Formula & Symmetry & Method & Result \\
\hline
Ba$_2$In$_2$Bi$_5$ & P4/mmm, #123 & r2SCAN+rVV10 & barium 5p occupation number per atom 6.0; normalized first moment of the occupied Ba 5p projected density of states about E$_F$ -14.03 eV; indium 5s occupation number per atom 1.2; normalized first moment of the occupied In 5s projected density of states about E$_F$ -5.78 eV; indium 5p occupation number per atom 2.3; bismuth 6s occupation number per atom 1.9 \\
NdBi2O4Cl & P4/mmm & r2SCAN meta-GGA & average Bader charge of Nd 2.25 e; average Bader charge of Bi 1.89 e; average Bader charge of O -1.31 e; average Bader charge of Cl -0.78 e \\
MgCu$_2$Au$_6$ & C2/m, #12 & r2SCAN meta-GGA & average Bader volume per Mg atom 5.3 Å3; average Bader volume per Cu atom 12.2 Å3; average Bader volume per Au atom 19.3 Å3 \\
Co$_2$GeO$_3$ & P$\bar{1}$, #2 & HSE06 hybrid DFT & largest magnitude of the magnetisation integrated over one Co-centred atomic sphere 2.54 μB \\